ZnTlN3O6 in No. 146, in the unit cell of CdTlN3O6 by mTASK (remark: doubtful) => me* 5.04 mₑ
Ca2Nb2O7 in No. 12 by DFT (r2SCAN) (remark: doubtful) => me* 2.49 mₑ